{"formula": "4H-carborundum", "case": "complex of interstitial oxygen and a beryllium dopant on a silicon site (O_i–Be_Si), global-minimum configuration found for each charge state", "xc": "HSEsol", "remark": "its two charges lie on unlike sites or axes; not checked against measurements", "(0/−) thermodynamic transition level above the valence band edge [eV]": 1.47, "pressure coefficient of the (0/-1) transition level relative to the valence band maximum [meV/GPa]": 22, "pressure derivative of the (0/-1) level depth below the conduction-band minimum [meV/GPa]": -20}
{"formula": "rock-salt magnesium monoxide", "case": "complex of a gallium dopant on a magnesium site and a fluorine dopant on an oxygen site (GaMg–FO), global-minimum configuration found for each charge state", "xc": "HSE06", "remark": "the pair may not be bound; not checked against measurements", "(2+/0) thermodynamic transition level above the valence band edge [eV]": 4.70, "pressure coefficient of the (+2/0) transition level relative to the valence band maximum [meV/GPa]": 27, "pressure derivative of the (+2/0) level depth below the conduction-band minimum [meV/GPa]": 38}
{"formula": "monoclinic zirconium(IV) oxide", "sg": "P2_1/c", "case": "complex of a silicon dopant on a zirconium site and a chlorine dopant on an oxygen site (SiZr–ClO), global-minimum configuration found for each charge state", "xc": "HSE06", "remark": "not checked against measurements", "(+/−) thermodynamic transition level above the valence band edge [eV]": 4.93, "pressure coefficient of the (+1/-1) transition level relative to the valence band maximum [meV/GPa]": 2, "pressure derivative of the (+1/-1) level depth below the conduction-band minimum [meV/GPa]": -6}
{"formula": "sapphire (aluminum(III) oxide)", "case": "carbon dopant on an oxygen site (CO), N↑ − N↓ equivalent to 0 μB at q = +4 and 1 μB at q = +3", "xc": "HISS", "remark": "it has rearranged away from the named sites; the same atoms are lower as another defect; an unsure charge correction; this method missed its lab check", "(4+/3+) thermodynamic transition level above the valence band edge [eV]": 2.05, "(4+/3+) thermodynamic transition level below the conduction band edge [eV]": 7.39}